Computed values

- tetragonal ordered In$_{0.5}$Al$_{0.5}$P (P$\bar{4}$m2), substitutional Si on the P site: r2SCAN meta-GGA Bader charge of the Si atom (defect charge +1) -1.13 e, Bader charge of the Si atom (defect charge 0) -1.27 e, Bader charge of the Si atom (defect charge -1) -1.39 e
- Al7BN8 (Cm), interstitial Si, an ordered alloy: r2SCAN meta-GGA (remark: this charge state isn't settled) Bader charge of the Si atom (defect charge 0) 3.04 e
- Ga7AlAs8 (F-43m), Si on As's site, an ordered alloy, on the 16e site with 4 Ga neighbours at a mean 2.46 Å: r2SCAN meta-GGA Bader charge of the Si atom (defect charge -1) -0.20 e
- zinc-blende CdTe (F-43m), Si on Cd's site: r²SCAN+rVV10 Bader charge of the Si atom (defect charge +2) 0.81 e, Bader charge of the Si atom (defect charge +1) 0.60 e, Bader charge of the Si atom (defect charge 0) 0.50 e